Calculated properties

tin palladium telluride (SnPd₇Te₈) [Cm], widely separated impurity pair / r2SCAN / density of states within about 0.4 eV of the Fermi level 0.535 states/eV per atom